First-principles data

[revPBE] vanadium oxymonochloride, two-dimensional crystal: D(E) averaged from about 0.4 eV below to about 0.4 eV above EF = 0.728 states/eV per atom, spin polarization near the Fermi level = 99.63 %, maximum local spin moment = 1.497 Bohr magnetons
[GGA-PBE] W₅Mo₂C₇ (#8): D(E) averaged from about 0.4 eV below to about 0.4 eV above EF = 0.178 states/eV per atom
[GGA-PBE] Pb₃C₂Sn (#20): D(E) averaged from about 0.4 eV below to about 0.4 eV above EF = 0.294 states/eV per atom
[TPSS] Si₆C₅Ge (#25), B atom occupying a C lattice site (BC) (site 3 of 3), 20% B-doped: D(E) averaged from about 0.4 eV below to about 0.4 eV above EF = 0.064 states/eV per atom
[SCAN] TaVNb4N6 (P-62m): D(E) averaged from about 0.4 eV below to about 0.4 eV above EF = 0.107 states/eV per atom
[GGA-PBEsol] Nb₂WCo₉ (#160): D(E) averaged from about 0.4 eV below to about 0.4 eV above EF = 0.973 states/eV per atom
[optB88-vdW] NbWS4 (P1) (remark: doubtful): D(E) averaged from about 0.4 eV below to about 0.4 eV above EF = 0.427 states/eV per atom
[GFN1-xTB (tight binding)] NbMoSe4 (P-6m2), Te substituting for Se (next to 3 Nb), 1 in 16 (remark: doubtful: it relaxed to a cell whose proportions differ from the given one's by over 8%): D(E) averaged from about 0.4 eV below to about 0.4 eV above EF = 0.533 states/eV per atom
[GGA-PBE] CaYPS (#47), -1.6% biaxial strain in the (100) plane, indexed on the ordered cell: D(E) averaged from about 0.4 eV below to about 0.4 eV above EF = 0.044 states/eV per atom
[GGA-PBE] Ta₃B₂ (#127): D(E) averaged from about 0.4 eV below to about 0.4 eV above EF = 0.285 states/eV per atom
[GGA-PBEsol] La₂CCl (#166), neutral missing Cl atom (VCl), 28-atom simulation cell: D(E) averaged from about 0.4 eV below to about 0.4 eV above EF = 0.467 states/eV per atom
[r2SCAN+D3(BJ)] Ta₄C₃Si (#194), As atom occupying a Si lattice site (AsSi), 16.7% As-doped: D(E) averaged from about 0.4 eV below to about 0.4 eV above EF = 0.325 states/eV per atom